DFT results

Crystal; Symmetry; Theory; Result
dhcp Al; P63/mmc; DFT (LDA); lowest optical phonon at the zone centre (negative if imaginary) 87.24 cm⁻¹
Y₃Sc₄N₇; R3m, no. 160; DFT-PBEsol; formation energy -1.92 eV/atom